zinc-blende ZnSe, missing Se atom (VSe), M_tot = 1 μ_B at q = +1, M_tot = 0 μ_B at q = 0 by DD-r²SCAN (remark: one charge is never the lowest (negative U); such values missed their lab check) => vertical emission energy for radiative electron capture at charge state +1 0.31 eV, E_abs for hole photoemission to the valence band from q = +1 (vertical) 2.50 eV
Ir(111) with no preadsorbed species, band of the antisymmetric C-H stretch of CH3 bonded to N (the highest in wavenumber of 3 such; 2 modes per cell) at the reacting site after the step Ti(NMe2)4 → Ti(NMe2)3* + NMe2*, cell area 1.0 nm² by r²SCAN+rVV10 (remark: the product may have lower forms) => ⟨d⟩ of the stretching bonds 1.088 Å, interatomic force constant along the bond axis, from the Cartesian Hessian 30.6 eV/Å²
bare GaAs(110), surface Ga atom (bonded to 3 As, and to C of the adsorbate; 0.1 Å below the adsorbate-free surface's top heavy atom) beside the adsorbed product of the step AlMe3 → AlMe2* + Me*, coverage 0.74 per nm² by r²SCAN ΔSCF on r²SCAN+rVV10 geometries (remark: its lab check passed, but had no case like this; the product may have lower forms) => ΔE_B(Ga 2p3/2) relative to the substrate line -0.34 eV, initial-state contribution to the Ga 2p3/2 core-level shift relative to the substrate peak -0.65 eV, Ga 2p3/2 core-level shift from the substrate line (final-state part only) 0.31 eV
amorphous ZrSiO4 network, reaction Si-O + NH3 → Si-NH2 + H-O of one molecule with one Si-O bond, attack at Si with 4 O nearest neighbors, breaking a typical 1.64 Å bond to O, which has 1 Si and 2 Zr neighbors and bond angles of 113° and 132° with that bond by r²SCAN on r²SCAN+rVV10 geometries (remark: barely checked against measurements; a learned potential made the glass; other bonds change too; probably about 0.2 eV too low, to judge by coupled cluster on molecules; the search is unsure in glasses with a metal; includes the molecule's move from another atom, where it may react more easily) => barrier height from the molecule's lowest-energy configuration adjacent to the bond 3.25 eV
amorphous In-Ga-Zn oxide (In:Ga:Zn = 5:1:6), In atom (bonded to 4 O; to 5 O without the defect; 2.35 Å from the defect) at an O vacancy (charge 0; the missing O was bonded to 3 In and 1 Zn; nearest metals Zn at 1.6 Å, In at 2.1 Å, In at 2.3 Å, In at 2.8 Å and In at 2.9 Å) by LAK on r²SCAN geometries (remark: such values missed their lab check, which had only other elements; a learned potential made the glass) => C_Q (e²qQ/h) of ¹¹⁵In 260 MHz
diamond (carbon), C–C complex (C_i–C_i), charge -1, C1 symmetry, local vibrational mode: the 3rd highest of 9 found about its light atoms, mainly a stretch of C-C by RPBE at r²SCAN's lattice => harmonic vibrational wavenumber 1720 1/cm
an antiparallel bilayer of CdI2-type ZnBr2 on PtSe2 midway between AbC AcB and AbC BaC stacking, sites lettered from the bottom, anions in capitals, strained to a common lattice by rev-vdW-DF2 (remark: not checked against measurements) => electrostatic potential step Δφ across the slab (vacuum above minus below) 176.0 mV
amorphous oxide of Ga and Zn in the atomic ratio 1:1, O atom (bonded to 2 Ga and 1 Zn; 3.24 Å from the defect) at interstitial H (charge -1; as a hydroxyl; nearest metals Zn at 2.2 Å, Zn at 2.5 Å, Ga at 2.7 Å, Ga at 2.8 Å and Ga at 3.0 Å) by LAK on r²SCAN geometries (remark: such values missed their lab check; a learned potential made the glass; metals trap two of the electrons; the sign means little, as η is near 1) => ¹⁷O quadrupole coupling C_Q (eQV_zz/h) 3.19 MHz